MgCd3O4 (space group Pm-3m) was studied in r²SCAN (remark: doubtful: the cell and its end members may not have kept one structure), where its alloy formation enthalpy from the Fm-3m parent compounds CdO and MgO equals 106.4 meV per atom.